Computed values

Task: estimate the r²SCAN+U shifted to the HSE06 gap result for Ba2YFeO5 [P21/c].
Answer: long-wavelength refractive index 1.93, high-frequency dielectric constant 3.73, real part of the complex refractive index at 589 nm 1.97, birefringence in the long-wavelength limit 0.028, double refraction for 589 nm light 0.032 and V<sub>d</sub> 31

Task: estimate the r²SCAN result for C3 N3 Sn2 Zr8 [P-3m1].
Answer: DOS(E<sub>F</sub>) 0.28 per eV per atom

Q: What does r²SCAN give for Ti6Mn5In [Immm]?
A: The DOS(E<sub>F</sub>) is 0.94 per eV per atom.

Task: estimate the r²SCAN+rVV10 result for K2 Pm1 Se4 Sm1 [P2/m].
Answer: hole eff. mass (b direction) 0.54 m_0, a-axis hole effective mass 0.54 m_0 and hole effective mass perpendicular to the ab plane 2.7 m_0

Q: What does r²SCAN give for Mg4Pt2AlSi [P-6m2]?
A: The L* is 77, the color coordinate a* is 0.00, the b* (CIELAB color) is 6 and the C*<sub>ab</sub> is 6.

Task: estimate the r²SCAN+rVV10 result for AgSn3Se6 [R3].
Answer: mean Bader basin volume V<sub>Bader</sub> of Ag 23.2 Å^3, mean Bader basin volume V<sub>Bader</sub> of Sn 18.6 Å^3 and mean Bader basin volume V<sub>Bader</sub> of Se 29.9 Å^3

Task: estimate the r²SCAN+U result for Cr8 Fe1 Mg3 O16 [P1].
Answer: C<sub>45</sub> -0.7 GPa, C<sub>46</sub> -1.1 GPa and C<sub>56</sub> 23.0 GPa

Q: What does r²SCAN give for Ga2 La3 Pd2 [Pbcm]?
A: The average Bader charge of La is 1.27 e, the average Bader charge of Pd is -1.12 e and the average Bader charge of Ga is -0.79 e.

Task: estimate the r²SCAN result for Ba2SrZn2 [P4/mbm].
Answer: minimum Ba–Zn interatomic distance 3.50 angstrom and minimum Sr–Zn interatomic distance 3.63 angstrom

Task: estimate the r²SCAN result for Ca4 In1 Pt1 [C2/c].
Answer: real part of the dielectric function at 633 nm -8.4 and imaginary part of the relative permittivity at 633 nm 12

Task: estimate the r²SCAN result for Ga5 Ni2 Y1 [Immm].
Answer: 4d-projected electron count per Y site in the occupied bands 2.0, Y 4d-band center vs. E<sub>F</sub> (occupied states) -2.72 eV, 3d-projected electron count per Ni site in the occupied bands 8.9, Ni 3d-band center vs. E<sub>F</sub> (occupied states) -2.38 eV, 4s-projected electron count per Ga site in the occupied bands 1.1 and Ga 4s-band center vs. E<sub>F</sub> (occupied states) -6.98 eV

Task: estimate the r²SCAN result for Ag1 Au8 Ga6 [R-3].
Answer: V<sub>zz</sub>(Ag) 4.20 ×10²¹ V/m², η of the EFG at Ag 0.00, V<sub>zz</sub>(Ga) -1.44 ×10²¹ V/m², η of the EFG at Ga 0.82, modulus of the gallium nuclear quadrupole coupling e²Qq/h 5.97 MHz and max. NQR freq. (Ga) 3.31 MHz